DFT results

formula & symmetry & system & theory & remark & result \\
\hline
Al$_5$Ge$_3$ & P1 & - & DFT (LDA) & - & near-Fermi-level density of states (DOS, window half-width ≈ 0.2 eV) 0.276 states/eV per atom \\
Ba$_2$H$_3$I & P$\bar{3}$m1 & - & HISS & - & theoretical E$_g$^dir 3.990 eV \\
BaIr$_2$B$_2$ & Fddd & - & MACE-MPA-0 (machine-learned potential) & - & shear modulus (VRH average) 58.28 GPa; E$_{VRH}$ 154.9 GPa; Poisson's ratio (Hill) 0.329; longitudinal sound speed in the polycrystalline material 4.572 km s⁻¹; v$_t$ (polycrystal) 2.308 km s⁻¹; θ$_D$ from elastic constants 302.6 K \\
ZrFeRhGa & F-43m & - & HSEsol & - & theoretical E$_g$^dir 0.800 eV; shear modulus (VRH average) 123.1 GPa; E$_{VRH}$ 308.6 GPa; elastic constant C$_{11}$ 351.9 GPa; elastic constant C$_{12}$ 137.0 GPa; elastic constant C$_{44}$ 134.8 GPa \\
Hf$_6$Nb$_2$VIn$_3$ & Cmmm & - & DFT-r2SCAN & - & near-Fermi-level density of states (DOS, window half-width ≈ 0.4 eV) 0.727 states/eV per atom; near-E$_F$ spin polarization -4.89 % \\
Cs$_2$HgGeSe$_4$ & I$\bar{4}$2m & - & DFT-PBEsol & - & static relative permittivity 10.0 \\
CaZn$_2$Ge$_2$ & Fmmm & - & DFT-PBEsol & doubtful: it relaxed to a cell whose proportions differ from the given one's by over 8% & theoretical VBM–CBM gap 0.00 eV \\
Ti$_3$C$_2$As & P6$_3$/mmc & - & DFT-PBEsol & - & room-temperature resistivity 38.6 uOhm cm \\
ordered SnS$_{0.125}$Se$_{0.75}$Te$_{0.125}$ & Cmmm & - & DFT-HSE06 & - & theoretical VBM–CBM gap 0.00 eV \\
hexagonal Ni$_3$In & - & - & WC & - & net magnetic moment μ 0.13 μB/atom \\
MgZnSnO4 & Imma & - & AM05+U & - & theoretical E$_g$^dir 2.432 eV \\
Zr$_3$VC$_4$ & Cmmm & - & r2SCAN+SOC & - & formation enthalpy -0.83 eV/atom \\
ordered Cd$_{0.4}$Zn$_{0.6}$S$_{0.2}$Se$_{0.8}$ & R3m & -1.5% (11$\bar{2}$0) biaxial strain & HISS & - & average volume per atom 23.9 Å^3/atom \\
LaOsSi$_3$ & I4mm & -2% (001) biaxial strain & SCAN+rVV10 & - & near-Fermi-level density of states (DOS, window half-width ≈ 0.2 eV) 0.348 states/eV per atom; strain energy 10.84 meV/atom; average in-plane normal stress (+ tensile, − compressive) -4.965 GPa \\
Gd3GaO6 & Cm & - & DFT-PBEsol & doubtful & m$_h$* (harmonic average over directions) 1.524 m0 \\
CuGeP$_2$ & I$\bar{4}$2d & +2% (001) biaxial strain & DFT-r2SCAN & - & min. optical phonon freq. at Γ (imag. as negative) 107.4 1/cm \\